| Formula | Symmetry | Case | Functional | Vacuum work function [eV] | measured |
|---|---|---|---|---|---|
| SrAg₄Ge₂ | Cmmm | (150) surface | r2SCAN | 3.80 | - |
| YSi₂ | Cmmm | (170) surface | r2SCAN | 4.03 | YSi2 (phase not stated): work function = 3.26 eV |
| A15 Mo₃Ge | - | (211) surface | r2SCAN | 4.24 | - |
| LaGeH | Cmcm | (131) surface | r2SCAN | 2.93 | - |
| Mg₃TaIr₄ | Im-3m | (100) surface | r2SCAN | 4.18 | - |
| TaVB3 | Cmcm | (170) surface | r2SCAN | 4.70 | - |
| MnCuGa | P6₃/mmc | (10-12) surface | r2SCAN | 4.43 | - |
| Ba₂S | P4/nmm | (110) surface | r2SCAN | 2.11 | - |
| Zr2CBi | P63/mmc | (0001) surface | r2SCAN | 4.70 | - |
| Sr₃Au₂ | R-3 | (11-26) surface | r2SCAN | 2.68 | - |
| Sc₄Pd₂In₅ | Pbam | (010) surface | r2SCAN | 4.09 | - |
| HfBi | Cmcm | (041) surface | r2SCAN | 4.13 | - |